Simulation summary

SiO2 on Si0.75Ge0.25(001) strained to Si, Ge atom (bonded to 3 Si at 2.42 to 2.58 Å; 2.0 Å from the defect's centre; 6.3 Å into the Si0.75Ge0.25 from the interface) at a Ge vacancy (charge 0; 7.7 Å into the Si0.75Ge0.25 from the interface) in a stack
functional: HSE06 ΔSCF
remark: atoms' shifts narrowly missed their lab check; one small model of the interface; the alloy is an ordered stand-in
defect-induced shift in the Ge 2p binding energy of the same atom: 0.03 eV

silicon dangling bond with two Si neighbors and one O neighbor, near the interface between Si(001) and HfSiO4, 0.6 Å into the Si from interface 2, the lower (001) face of Si against HfSiO4, total charge +1, reaction: Si-H → bare Si + H in a nearby bond
functional: r2SCAN + harmonic transition-state theory
remark: one path at one site in one model; the products have a lower arrangement; only H's modes are counted; no tunnelling; the same calculation in HSE06 missed its lab check
reverse H/D kinetic isotope effect at 125 °C: 1.7
reverse H/D kinetic isotope effect at 400 °C: 1.5

O2* → 2 O* on Ir(211) with 1.6 nm⁻² of preadsorbed hexafluoroacetylacetonate, 1.82 nm² cell, hfac: hexafluoroacetylacetonate
functional: harmonic transition-state theory on rev-vdW-DF2
remark: this method missed its lab check on clean surfaces' barriers; any barrier to entering the layer is left out
log10 of the reactive sticking probability at 300 °C, assuming no blocking by the layer: 0.0

substrate-free ZrO2 film 6 cation layers thick, cut parallel to the (101) plane of the tetragonal P42/nmc crystal, indexed on a 3.6 × 3.6 × 5.2 Å cell, bare, doped with 1 Be for Zr and 1 O vacancy per 45 Å² cell, dopants in the outermost cation layer
functional: one-shot HSE06 on r2SCAN+rVV10 orbitals and geometries
remark: not checked against measurements
doping energy per Be atom, wurtzite BeO source and m-ZrO2 sink: 0.840 eV per Be